r²SCAN shifted to the HSE06 gap gives Ag2Mo2O7 [P-1, triclinic] a refractive index at 589 nm (at 40° from c) of 2.40, a refractive index at 589 nm (at 35° from a) of 2.57 and a refractive index at 589 nm (at 8° from b) of 2.63. r²SCAN shifted to the HSE06 gap predicts that Sm2O3 [C2/m, monoclinic] has a refractive index at 589 nm (at 14° from a) of 2.00, a refractive index at 589 nm (at 24° from c) of 2.04 and a refractive index at 589 nm (along b) of 2.05. r²SCAN+U shifted to the HSE06 gap predicts that ErFeO3 [Pnma] has a refractive index at 589 nm (along a) of 2.28, a refractive index at 589 nm (along b) of 2.22 and a refractive index at 589 nm (along c) of 2.25. r²SCAN+rVV10 shifted to the HSE06 gap gives Tl3Pb2US6 [C2/m, monoclinic] a refractive index at 589 nm (at 6° from c) of 3.06, a refractive index at 589 nm (nearly perpendicular to the bc plane) of 3.12 and a refractive index at 589 nm (along b) of 3.13. r²SCAN shifted to the HSE06 gap predicts that KTaSiO5 [C2/c, monoclinic] has a refractive index at 589 nm (nearly perpendicular to the bc plane) of 1.84, a refractive index at 589 nm (along b) of 1.87 and a refractive index at 589 nm (at 4° from c) of 1.96. r²SCAN shifted to the HSE06 gap + spin-orbit coupling predicts that SrZnBiH [P3m1, trigonal] has a refractive index at 589 nm (across c) of 4.06 and a refractive index at 589 nm (along c) of 3.44. r²SCAN shifted to the HSE06 gap predicts that CaTcF6 [R-3, rhombohedral] has a refractive index at 589 nm (across c) of 1.51 and a refractive index at 589 nm (along c) of 1.52. r²SCAN shifted to the HSE06 gap gives Fr2LiGaF6 [P-3m1, trigonal] a refractive index at 589 nm (across c) of 1.52 and a refractive index at 589 nm (along c) of 1.53. r²SCAN shifted to the HSE06 gap predicts that Li2PuSbSe4 [P2/m] has a refractive index at 589 nm (nearly perpendicular to the bc plane) of 3.22, a refractive index at 589 nm (at 3° from c) of 3.45 and a refractive index at 589 nm (along b) of 3.57. r²SCAN shifted to the HSE06 gap predicts that K2PuO2F4 [C2/m, monoclinic] has a refractive index at 589 nm (at 41° from c) of 1.52, a refractive index at 589 nm (along b) of 1.56 and a refractive index at 589 nm (at 43° from a) of 1.77. r²SCAN+rVV10 shifted to the HSE06 gap predicts that Rb4Ga2S5 [P-1, triclinic] has a refractive index at 589 nm (at 16° from a) of 1.99, a refractive index at 589 nm (at 27° from b) of 2.02 and a refractive index at 589 nm (at 32° from c) of 2.07. r²SCAN shifted to the HSE06 gap gives Ca3CuRhO6 [C2/c, monoclinic] a refractive index at 589 nm (at 44° from c) of 1.35, a refractive index at 589 nm (along b) of 1.26 and a refractive index at 589 nm (at 44° from a) of 1.97.